Computed values

[AM05] Si2Se2SO (space group C2): energy of mixing from Si2S3O and Si2Se3O in the C2 structure = 3.052 meV/atom